Computed values

| compound | symmetry | theory | result |
|---|---|---|---|
| Zn₄CsAs₃ | #123 | r²SCAN+rVV10 | magnetization M 0.00 μB/atom |
| WCl₄ (tungsten tetrachloride) | #43 | r²SCAN+U+rVV10 | volume 24.0 Å3/atom |